| compound | symmetry | theory | result |
|---|---|---|---|
| tetragonal Cr4Ga | I4/m | SevenNet-l3i5 (machine-learned potential) | G_Hill 37.96 GPa; E_VRH 106.0 GPa; c11 244.8 GPa; c12 130.3 GPa; c13 148.2 GPa; c33 197.6 GPa |
| tetragonal Cu2P | P4/nmm | PET-MAD-S 1.6 (machine-learned potential) | G_Hill 38.10 GPa; E_VRH 104.3 GPa; c11 188.2 GPa; c12 90.92 GPa; c13 101.7 GPa; c33 235.0 GPa |
| rhombohedral ZrAuCu3Ni | R3m | SevenNet-0 (machine-learned potential) | G_Hill 40.73 GPa; E_VRH 111.8 GPa; highest zone-center phonon frequency of the computed cell 320.5 1/cm; ΔH_mix relative to ZrAuCu4 (F-43m) and ZrAuNi4 (F-43m) -14.94 meV/atom; polycrystalline Poisson's ratio ν (Hill average) 0.372; aggregate compressional wave velocity VP 4.340 km/s |
| orthorhombic BaCrO4 | Cmcm | PET-MAD-S 1.6 (machine-learned potential) | G_Hill 13.89 GPa; E_VRH 37.78 GPa; polycrystalline Poisson's ratio ν (Hill average) 0.359; aggregate compressional wave velocity VP 4.018 km/s; transverse acoustic velocity vT in polycrystalline form 1.882 km/s; θD from the mean sound velocity 241.3 K |
| triclinic Ir4P5N3 | P1 | SevenNet-l3i5 (machine-learned potential) | G_Hill 51.70 GPa; E_VRH 138.9 GPa; highest zone-center phonon frequency of the computed cell 558.8 1/cm; ΔH_mix relative to IrN2 (P21/c) and IrP2 (P21/c) 131.1 meV/atom; polycrystalline Poisson's ratio ν (Hill average) 0.343; aggregate compressional wave velocity VP 4.644 km/s |
| orthorhombic NbRuCoAg | Pmmm | PET-OMat-S (machine-learned potential) | G_Hill 90.42 GPa; E_VRH 233.6 GPa; polycrystalline Poisson's ratio ν (Hill average) 0.291 |
| Co4IrPtCu4Al6 | Fmm2 | PET-OMat-S (machine-learned potential) | G_Hill 54.83 GPa; E_VRH 148.0 GPa; highest zone-center phonon frequency of the computed cell 364.5 1/cm; ΔH_mix relative to Co2PtCu2Al3 (Pmm2) and Co2IrCu2Al3 (Pmm2) 1.334 meV/atom; polycrystalline Poisson's ratio ν (Hill average) 0.350; aggregate compressional wave velocity VP 5.257 km/s |
| rhombohedral Ta2RuNiSi2 | R3m | MACE-MPA-0 (machine-learned potential) | G_Hill 65.02 GPa; E_VRH 177.7 GPa; c11 295.1 GPa; c12 169.2 GPa; c13 185.6 GPa; c33 340.4 GPa |